gas-phase reaction Al(CH3CH(CH2)CH3)2(Me-amd) → Al(CH3CH(CH2)CH3)(Me-amd)(CH3) + CH3CHCH2, Me-amd: N,N'-dimethylacetamidinate by CCSD(T)//PBE0-D3(BJ) (remark: the same calculation in ωB97M-V missed its lab check on main-group barriers) -> ΔH‡(298 K), single step 224.2 kJ mol⁻¹
gaseous Si(O)H, name: hydridooxosilicon by ωB97X-D3(BJ) -> interatomic distance d(Si-O) 1.522 angstrom, interatomic distance d(Si-H) 1.523 angstrom, angle subtended at Si by H and O 119 °
SrTiO3 perovskite, (111) film clamped to the lattice of SrRuO3, space group R3c, pseudocubic axes a ≤ b ≤ c by GGA-PBEsol (remark: not checked against measurements; functionals disagree on whether it's polar; the cell is polar, so this may be a frozen ferroelectric's response; omits the quantum motion that keeps real SrTiO3 non-polar) -> ionic polarisation (point-charge model, formal valences) 14.0 μC/cm2
dehydrated amorphous SiO2 with strained, exposed Si sites and 1.4 free OH/nm², C atom (bonded to 3 H and C; one of 3 alike) of intact adsorbed NEt3, coverage 0.69 per nm² by r2SCAN ΔSCF on r2SCAN+rVV10 geometries (remark: not checked against measurements; one small patch, and a learned potential made the glass; the surface is metastable, as it has a lower form) -> core-level C 1s binding-energy shift (relative to C bonded to 3 H and C in gaseous NEt3) 0.46 eV, initial-state part of the C 1s shift (relative to C bonded to 3 H and C in gaseous NEt3) 1.27 eV, final-state (screening) part of the C 1s shift (relative to C bonded to 3 H and C in gaseous NEt3) -0.81 eV
atomic N on the Al(111) surface, 2.0 N atoms/nm², most stable site by rev-vdW-DF2 -> vibrational wavenumber of N in the frozen host (lowest of its three modes) 320 cm^-1, N vib. freq. (fixed host, 2nd highest of 3 modes) 600 cm^-1, highest of the three vibrational frequencies of N (host atoms fixed) 608 cm^-1
gaseous SnMeF, name: fluoro(methyl)tin by ωB97M-V//ωB97X-D3(BJ) -> proportion of Sn 5p character in the vertically ionised molecular orbital 33 %, proportion of C 2p character in the vertically ionised molecular orbital 31 %, proportion of Sn 5s character in the vertically ionised molecular orbital 21 %, proportion of F 2p character in the vertically ionised molecular orbital 6 %, r.m.s. radius of the orbital that loses an electron on vertical ionisation 1.9 angstrom
gas-phase ion-pair formation e⁻ + Ni(OH)(acac) → Ni(OH)⁺ + acac⁻ + e⁻, acac: acetylacetonato by r2SCAN-D4//ωB97X-D3(BJ) (remark: not checked against measurements) -> thermochemical reaction threshold ΔE(0 K) 10.00 eV
amorphous Al2O3 with 7.2×10¹⁴ OH/cm², reaction [C6H6N]* + MoOF4 → F* + [C6H6N]MoOF3 at a full inhibitor layer of aniline (bound by aniline + OH* → C6H6N* + H2O; 4.5 per nm²), 1.11 nm² cell by r2SCAN+rVV10 (remark: not checked against measurements; in the adsorbed product the ligand only bridges to the surface; one patch of a glass that a learned potential made; the slab has a lower form) -> reaction energy with the products still adsorbed, referenced to the separated reactants -0.89 eV